First-principles data

Within r2SCAN meta-GGA, Ba3NNb5O14 (Pc) (gap: own, wavelength: 589, thickness: 500) is found to have a calculated height of the onset of absorption above the band gap of 0.52 eV, a calculated Kane energy of the transition across the least direct gap of 0.00 eV, a refractive index at 589 nm of 2.33 and a birefringence at 589 nm of 0.082.
Within derived from displacements and Berry phases for the dielectric response (r²SCAN+U), NiO5Ti2 (Cmcm) is found to have a lowest polar vibration of 184 cm⁻¹.